r2SCAN ΔSCF on r2SCAN+rVV10 geometries predicts that an N atom (bonded to 2 C and Hf; N-C 1.45 Å, N-Hf 2.09 Å) of intact adsorbed HfCp(NMe2)3 on Ir(111)-(2×2)-O (θ = 1/4, fcc sites) (adsorbed at a surface density of 0.98 × 10¹⁴ per cm²) (remark: not checked against measurements) has an initial-state part of the N 1s shift (relative to N bonded to 2 C and Hf in gaseous HfCp(NMe2)3, a mean over 3 such atoms, after adding the adsorbate-free surface's work function) of 1.58 eV.
r2SCAN ΔSCF on r2SCAN+rVV10 geometries gives an N atom (in C4H13N2OTi; bonded to 2 C and Ti; one of 2 alike) of the adsorbed product of the step O-Ti(NMe2)3* + H2O → O-Ti(NMe2)2(OH)* + HNMe2 (earlier: Ti(NMe2)4 binds at O-H and loses NMe2 as HNMe2) on hydroxylated hexagonal La2O3(0001) with a surface OH concentration of 10.0 × 10¹⁴ cm⁻² (adsorbed at a surface density of 0.83 × 10¹⁴ per cm²) (remark: not checked against measurements; one of several forms of this termination; the surface is metastable, as it has a lower form; the product may have lower forms) an initial-state part of the N 1s shift (relative to N bonded to 2 C and Ti in gaseous Ti(NMe2)4) of -0.80 eV.
r2SCAN ΔSCF on r2SCAN+rVV10 geometries predicts that an N atom (bonded to 3 C and Al) of intact adsorbed AlH3(NMe3) on bare Ru(0001) (coverage 0.99 per nm²) (remark: not checked against measurements) has an initial-state part of the N 1s shift (relative to N bonded to 3 C and Al in gaseous AlH3(NMe3), after adding the adsorbate-free surface's work function) of 2.32 eV.
PBEsol ΔSCF on HSE06 geometries predicts that an N atom (bonded to 1 Al at 1.87 Å and 3 Ga at 1.92 to 1.95 Å; 3.1 Å from the defect's centre; 3.9 Å into the Al0.25Ga0.75N from the interface at the metal face (0001) of Al0.25Ga0.75N) at a Ga dangling bond (backed by three N) with Si in place of the Ga (charge +1; spin moment 1 μB; 0.8 Å into the Al0.25Ga0.75N from the interface at the metal face (0001) of Al0.25Ga0.75N) in a stack of SiO2 on polar Al0.25Ga0.75N surfaces (remark: atoms' shifts narrowly missed their lab check; one small model of the interface) has an initial-state part of the N 1s shift (relative to the mean line inside the Al0.25Ga0.75N without the defect) of 0.34 eV and a final-state (screening) part of the N 1s shift (relative to the mean line inside the Al0.25Ga0.75N without the defect) of 0.08 eV.